| compound | symmetry | case | method | remark | total magnetic moment per atom [Bohr magnetons per atom] | lab value |
|---|---|---|---|---|---|---|
| Mn2AlB2 MAB phase | Cmmm | +2.4% biaxial strain in the (001) plane | r²SCAN+rVV10 | - | 0.22 | - |
| monoclinic AlVO₃ | #12 | spins up-up-down | vdW-DF2 | - | 0.13 | - |
| triclinic C₆H₁₆CoN₁₀O₈ | #2 | - | r²SCAN0 | - | 0.07 | - |
| tetragonal NpCuPO | #129 | +2.4% uniaxial strain along [001] | BLYP+U | - | 0.83 | - |
| triclinic Ca₂AlCrF₁₀ | #2 | at 6 GPa | N12 | - | 0.21 | - |
| orthorhombic Ta₃Nb₂Fe | #65 | spins alternating (001) planes | PBEsol | - | 0.03 | - |
| tetragonal RhFe | #141 | - | r2SCAN | - | 1.98 | RhFe (CsCl-type, Pm-3m): saturation moment per atom 1.85 μB (polycrystal, 52.0 at.% Rh; high-temperature ferromagnetic phase, extrapolated to 0 K, magnetization) |
| rhombohedral SmAlH₆ | #166 | - | TASK | - | 0.62 | - |
| monoclinic copper(II) pyroarsenate (Cu₂As₂O₇) | #12 | - | HSEsol | - | 0.18 | - |
| monoclinic VPtSe₂Te₂ | #8 | spins 120° spiral | r²SCAN+D3(BJ) | - | 0.00 | - |
| tetragonal VAu₇ | #139 | - | OFR2 | - | 0.31 | - |
| tetragonal MoGeO₄ | #113 | - | PBEsol | - | 0.23 | - |
| Mn3Si | P63/mmc | spins parallel | r2SCAN | - | 2.39 | - |
| hexagonal chromium monosulfide (CrS) | #194 | - | PBEsol | not the ground state | 1.19 | - |
| tetragonal CrCo₃ | #139 | -1% biaxial strain in the (001) plane | PBEsol | doubtful | 0.38 | - |
| monoclinic Co₅Te₈ | #12 | - | r2SCAN | - | 0.15 | - |